Computed values

LiLaVAs2 [Pmmm, #47], treated as non-magnetic by GGA-PBEsol => lattice constant a 4.068 Å, lattice constant b 4.060 Å, lattice constant c 5.639 Å, density 6.181 g/cm³, mean distance to the nearest neighbour 2.642 Å
Ga2AlP3 [P3m1, #156] by GW (G₀W₀@PBE) => computed smallest direct gap 2.743 eV
GeSiO4 [C2221], +1% uniaxial strain along [001] by GGA-PBE => mean electron mass 0.53 electron masses
indium monoselenide, sheet, biaxial strain ε∥ = +2% by GGA-PBE => mean distance to the nearest neighbour 2.702 Å, height between the outermost atoms 5.295 Å, shortest distance from In to its first shell of neighbours 2.702 Å, longest distance from In to its first shell of neighbours 2.831 Å
ordered ZnSe0.5S0.5 [P-4m2, #115] by GW (G₀W₀@PBE) => computed band gap 2.65 eV
CrCo2Al [Fm-3m, #225], (001) plane strained biaxially by +2.4% by GGA-PBE => net moment 0.75 μB per atom [expt.: unstrained CrCo2Al (Fm-3m): saturation moment per atom 0.388 μB]
β-silver(I) iodide [P6_3mc, #186] by GGA-PBE => lowest optical phonon at the zone centre (negative if imaginary) 21.17 cm⁻¹, mean electronic relative permittivity 5.049, long-wavelength refractive index (mean over directions) 2.247 [expt.: electronic permittivity 4.2 (β (wurtzite)), refractive index 2.22 (printed as n_e)]
CuSbC2O6 [R-3], at 3 GPa by GGA-PBEsol => computed smallest direct gap 1.056 eV
GaAlNSb [P3m1], on the lattice of InAlNSb by GGA-PBEsol => density of states within about 0.2 eV of the Fermi level 0.333 states/eV per atom
Sn2GeSi [Cm], +0.8% uniaxial strain along [100] by GGA-PBE => density of states within about 0.4 eV of the Fermi level 0.073 states/eV per atom, energy relative to the unstrained cell 0.421 meV/atom, uniaxial stress, positive in tension 0.681 GPa
In2AsAlN4 [I-4, #82] by LAK => hole mass (harmonic mean over directions) 1.479 m_e
Bi2AuCuS4 [Pm, #6], (001) plane strained biaxially by +1.5% by GGA-PBEsol => energy relative to the unstrained cell 3.138 meV/atom, mean in-plane stress, positive in tension 1.543 GPa
W3MoO12 [I4mm], +0.5% biaxial strain in the (001) plane by GGA-PBEsol => strain normal to the (001) plane -0.420 %
AlAsO4 [I-4], -3% uniaxial strain along [001] by HSE06@PBE => computed band gap 6.40 eV
HfSi2O6 [C222, #21], uniaxial strain ε = +2% along [010] by rSCAN (remark: doubtful) => hole mass (harmonic mean over directions) 2.041 m_e
NbZrCN [R3m, #160], lattice parameters set to HfZrCN values by GGA-PBE => density of states within about 0.2 eV of the Fermi level 0.362 states/eV per atom, mean Fermi velocity 6.124 10⁵ m/s